D03 Mn3Ga [Fm-3m] (at 4 GPa) was studied in PET-OMat-S (machine-learned potential), where its H − H(P63/mmc) equals -13.70 meV atom⁻¹. Pt2In [Fm-3m] (at 15 GPa) was studied in WC (remark: doubtful: it includes the strain energy of another functional's geometry), where its H − H(P63/mmc) equals 461.9 meV atom⁻¹. NbN (niobium nitride) [Fm-3m] (at 1.5 GPa) was studied in HSE06 (remark: doubtful: it includes the strain energy of another functional's geometry), where its H − H(P63/mmc) equals -16.15 meV atom⁻¹. Mn (manganese) [Fm-3m] (at 10 GPa) was studied in RPA@PBEsol (remark: doubtful: it includes the strain energy of another functional's geometry), where its H − H(P63/mmc) equals 18.65 meV atom⁻¹.